- sapphire (alumina), N_O–C_O center, charge +3, atom: Al with 4 O at 1.74 to 1.96 Å, 1 N at 1.99 Å and 1 C at 2.22 Å, 2.0 Å from the defect: HSE06 ΔSCF on r²SCAN geometries (remark: such values missed their lab check, which had only other elements) core-level Al 2p binding-energy shift (relative to the perfect crystal) 1.55 eV
- 2H-aluminum nitride, Al_N, charge +2, atom: Al with 4 N at 1.84 to 2.06 Å and 1 Al at 2.61 Å, 4.0 Å from the defect: HSE06 ΔSCF on r²SCAN geometries (remark: such values missed their lab check, which had only other elements) core-level Al 2p binding-energy shift (relative to the perfect crystal) 1.52 eV
- amorphous HfO2 on amorphous Al2O3, Al atom (bonded to 5 O at 1.82 to 1.97 Å; 1.6 Å from the defect's centre; 0.1 Å into the amorphous HfO2 from the interface) at an O vacancy (charge +1; spin moment 1 μB; 1.7 Å into the amorphous HfO2 from the interface) in a stack: PBEsol ΔSCF on HSE06 geometries (remark: atoms' shifts narrowly missed their lab check; one small model of the interface; the mean of any spin-split line; includes a wider rearrangement of the stack; the carrier is trapped on other atoms nearby; the frozen core made Al's shifts 12% off in test molecules; the band offset between the layers probably has the wrong sign) core-level Al 2p binding-energy shift (relative to the mean line inside the amorphous Al2O3 without the defect) 0.40 eV
- a-Al₂O₃-coated a-SiO₂, Al atom (bonded to 1 H at 1.68 Å and 4 O at 1.79 to 1.96 Å; bonded to the added H; 1.6 Å into the amorphous Al2O3 from the interface) at interstitial H (charge -1; 2.2 Å into the amorphous Al2O3 from the interface) in a stack: HSE06 ΔSCF (remark: atoms' shifts narrowly missed their lab check; one small model of the interface; includes a wider rearrangement of the stack; the frozen core made Al's shifts 12% off in test molecules) core-level Al 2p binding-energy shift (relative to the mean line inside the amorphous Al2O3 without the defect) -0.18 eV
- InGaZnO₄ (IGZO) in P2/m, No. 10, Al_Ga–Al_Ga center, Ga and Zn ordered in rows, charge 0, atom: Al with 5 O at 1.81 to 2.07 Å, part of the defect: r²SCAN ΔSCF (remark: such values missed their lab check, which had only other elements) core-level Al 2p binding-energy shift (relative to Al on Ga's site at charge 0) 0.05 eV, initial-state part of the Al 2p shift (relative to Al on Ga's site at charge 0) 0.03 eV, final-state (screening) part of the Al 2p shift (relative to Al on Ga's site at charge 0) 0.02 eV
- Al₂O₃/Al₀.₂₅Ga₀.₇₅N(0001) interface, Al atom (bonded to 5 O at 1.77 to 1.99 Å; 2.1 Å from the defect's centre; 1.9 Å into the amorphous Al2O3 from the interface at the Ga face (0001) of Al0.25Ga0.75N) at an O vacancy (charge +2; 0.8 Å into the amorphous Al2O3 from the interface at the Ga face (0001) of Al0.25Ga0.75N) in a stack: HSE06 ΔSCF (remark: atoms' shifts narrowly missed their lab check; one small model of the interface; the glass has partly ordered; the frozen core made Al's shifts 12% off in test molecules; includes this model's interface dipole) core-level Al 2p binding-energy shift (relative to the mean line inside the Al0.25Ga0.75N without the defect) 1.99 eV
- a-ZrO₂-coated a-Al₂O₃, Al atom (bonded to 5 O at 1.76 to 1.90 Å; 4.4 Å from the defect's centre; 0.3 Å into the amorphous Al2O3 from the interface) at interstitial H (charge +1; 1.6 Å into the amorphous Al2O3 from the interface) in a stack: PBEsol ΔSCF on HSE06 geometries (remark: atoms' shifts narrowly missed their lab check; one small model of the interface; the frozen core made Al's shifts 12% off in test molecules) core-level Al 2p binding-energy shift (relative to the mean line inside the amorphous Al2O3 without the defect) -0.51 eV, initial-state part of the Al 2p shift (relative to the mean line inside the amorphous Al2O3 without the defect) -0.12 eV, final-state (screening) part of the Al 2p shift (relative to the mean line inside the amorphous Al2O3 without the defect) -0.39 eV
- beta-silicon nitride, Va_N–Al_Si center, charge +2, on the N site with 3 Si at 1.73 Å, atom: Al with 3 N at 1.76 Å, part of the defect: PBEsol ΔSCF on r²SCAN geometries (remark: such values missed their lab check, which had only other elements) core-level Al 2p binding-energy shift (relative to Al on Si's site at charge -1) 2.30 eV
- baddeleyite-type hafnium oxide, Al_Hf–Al_Hf center, charge -2, atom: Al with 6 O at 1.87 to 2.21 Å, part of the defect: HSE06 ΔSCF on r²SCAN geometries (remark: such values missed their lab check, which had only other elements) core-level Al 2p binding-energy shift (relative to Al on Hf's site at charge -1) -0.47 eV
- sinoite (disilicon dinitride oxide), Va_O–Al_Si center, charge +1, atom: Al with 3 N at 1.75 to 1.76 Å, part of the defect: r²SCAN ΔSCF (remark: such values missed their lab check, which had only other elements) core-level Al 2p binding-energy shift (relative to Al on Si's site at charge -1) 2.11 eV, initial-state part of the Al 2p shift (relative to Al on Si's site at charge -1) 2.21 eV, final-state (screening) part of the Al 2p shift (relative to Al on Si's site at charge -1) -0.10 eV
- Al₂O₃/GaN(0001) interface, Al atom (bonded to 4 O at 1.81 to 1.95 Å and 1 N at 1.94 Å; 1.0 Å into the amorphous Al2O3 from the interface at the N face (000-1) of GaN) in a stack: r²SCAN ΔSCF on HSE06 geometries (remark: atoms' shifts narrowly missed their lab check; one small model of the interface; the glass has partly ordered; the frozen core made Al's shifts 12% off in test molecules) core-level Al 2p binding-energy shift (relative to the mean line inside the amorphous Al2O3) 0.01 eV
- rhombohedral lanthanum aluminate in R3̄c, No. 167, Va_O–Va_Al center, charge -1, atom: Al with 6 O at 1.82 to 1.92 Å, 3.8 Å from the defect: HSE06 ΔSCF on r²SCAN geometries (remark: such values missed their lab check, which had only other elements) core-level Al 2p binding-energy shift (relative to the perfect crystal) -0.46 eV
- amorphous Al₂O₃ sandwiched between TaN(001) electrodes with 4.8 additional O atoms/nm², Al atom (bonded to 4 O at 1.85 to 1.99 Å; 1.6 Å from the defect's centre; 3.1 Å into the amorphous Al2O3 from the electrode's outer plane) at an O vacancy (2.0 Å into the amorphous Al2O3 from the electrode's outer plane) in a stack: r²SCAN ΔSCF (remark: atoms' shifts narrowly missed their lab check; one small model of the interface; the stack has a lower, rebuilt form; a lower structure may be missing; the shift's zero is unsure by a few tenths of an eV; the frozen core made Al's shifts 12% off in test molecules) core-level Al 2p binding-energy shift (relative to the mean line 3 to 5.5 Å from the metal in the amorphous Al2O3 without the defect) -1.44 eV
- a-Al₂O₃-coated a-InGaZnO₄, Al atom (bonded to 4 O at 1.74 to 1.81 Å; 3.0 Å from the defect's centre; 1.3 Å into the amorphous Al2O3 from the interface) at an O vacancy (charge +2; 2.0 Å into the amorphous Al2O3 from the interface) in a stack: r²SCAN ΔSCF on HSE06 geometries (remark: atoms' shifts narrowly missed their lab check; one small model of the interface; includes a wider rearrangement of the stack; the frozen core made Al's shifts 12% off in test molecules; not converged with the cell's size) core-level Al 2p binding-energy shift (relative to the same atom without the defect) 0.64 eV
- a-Al₂O₃-coated a-In₃GaZn₂O₈, Al atom (bonded to 5 O at 1.82 to 2.06 Å; 2.3 Å from the defect's centre; 5.5 Å into the amorphous Al2O3 from the interface) at an O vacancy (charge +2; 4.2 Å into the amorphous Al2O3 from the interface) in a stack: r²SCAN ΔSCF on HSE06 geometries (remark: atoms' shifts narrowly missed their lab check; one small model of the interface; includes a wider rearrangement of the stack; the frozen core made Al's shifts 12% off in test molecules) core-level Al 2p binding-energy shift (relative to the same atom without the defect) 0.70 eV
- silicon-I, Oᵢ–Al_Si center, charge +1, atom: Al with 1 O at 1.79 Å and 2 Si at 2.34 Å, part of the defect: r²SCAN ΔSCF (remark: such values missed their lab check, which had only other elements; one k-point can split like atoms by about 0.3 eV) core-level Al 2p binding-energy shift (relative to Al on Si's site at charge -1) 2.36 eV, initial-state part of the Al 2p shift (relative to Al on Si's site at charge -1) 2.17 eV, final-state (screening) part of the Al 2p shift (relative to Al on Si's site at charge -1) 0.19 eV
- Al₂O₃ on (0001) 4H-SiC, Al atom (bonded to 4 O at 1.81 to 2.27 Å, 2 C at 2.12 to 2.33 Å and 1 Si at 2.49 Å; 2.3 Å from the defect's centre; 0.8 Å into the amorphous Al2O3 from the interface at the C face (000-1) of 4H-SiC) at a C dangling bond (backed by three Si) (charge -1; 0.9 Å into the 4H-SiC from the interface at the C face (000-1) of 4H-SiC) in a stack: PBEsol ΔSCF on HSE06 geometries (remark: atoms' shifts narrowly missed their lab check; one small model of the interface; the frozen core made Al's shifts 12% off in test molecules) core-level Al 2p binding-energy shift (relative to the mean line inside the amorphous Al2O3 without the defect) -1.15 eV, initial-state part of the Al 2p shift (relative to the mean line inside the amorphous Al2O3 without the defect) -0.43 eV, final-state (screening) part of the Al 2p shift (relative to the mean line inside the amorphous Al2O3 without the defect) -0.72 eV
- a-Al₂O₃-coated a-InGaZn₄O₇, Al atom (bonded to 4 O at 1.77 to 1.89 Å; 1.3 Å from the defect's centre; 2.1 Å into the amorphous Al2O3 from the interface) at an O vacancy with added 2 H (charge +2; 1.4 Å into the amorphous Al2O3 from the interface) in a stack: PBEsol ΔSCF on HSE06 geometries (remark: atoms' shifts narrowly missed their lab check; one small model of the interface; includes a wider rearrangement of the stack; the frozen core made Al's shifts 12% off in test molecules) core-level Al 2p binding-energy shift (relative to the same atom without the defect) 1.02 eV, initial-state part of the Al 2p shift (relative to the same atom without the defect) 1.03 eV, final-state (screening) part of the Al 2p shift (relative to the same atom without the defect) -0.01 eV